Computed values

formula; space group; case; method; remark; result
CSi; F-43m; interstitial Si at the Si-core Lomer dislocation of edge character, Burgers vector 1/2⟨110⟩, line along ⟨110⟩, glide plane (001), core structure: 5/7 ring, one defect per 12.3 Å of line; HSE06 on r²SCAN geometries; "the same calculation in r2SCAN missed its lab check in Si; an electronic state is unsure; the crystal between the cell's cores is strongly sheared"; "segregation energy from the bulk (charge state +3) to the dislocation core (charge state +1), Fermi level at mid-gap, sign chosen so that positive means attraction 5.95 eV; segregation energy to the dislocation for charge state +2, sign chosen so that positive means attraction 6.22 eV; segregation energy to the dislocation for charge state 0, sign chosen so that positive means attraction 7.88 eV"
Si; Fd-3m; Li on an interstitial site at the Frank sessile partial dislocation of interstitial type, Burgers vector 1/3⟨111⟩, line along ⟨110⟩, fault plane (111), core structure: 5/7 ring, with every atom fourfold, one defect per 15.4 Å of line; HSE06 on r²SCAN geometries; the same calculation in r2SCAN missed its lab check; "segregation energy to the dislocation with E_F at VBM + 0.19 eV, sign chosen so that positive means attraction 0.29 eV; segregation energy to the dislocation with E_F at VBM + 0.8 eV, sign chosen so that positive means attraction 0.29 eV"